DFT results

At the r²SCAN level, LaAuO3 (space group Pbcm) shows an ion-clamped dielectric constant of 5.26, an ionic dielectric constant ε_ion of 8.45, an index of refraction (n) of 2.29, a birefringence magnitude of 0.449, a reflectance R (hν < Eg) of 0.154 and an electronic polarizability of 10.6 Å³ per formula unit.
At the r2SCAN+U and HSE06 level, inverse spinel Co₂TiO₄ (space group Imma) shows an ion-clamped dielectric constant of 4.89, an ionic dielectric constant ε_ion of 59.8, an index of refraction (n) of 2.21, a birefringence magnitude of 0.145, a reflectance R (hν < Eg) of 0.142 and an electronic polarizability of 10.2 Å³ per formula unit.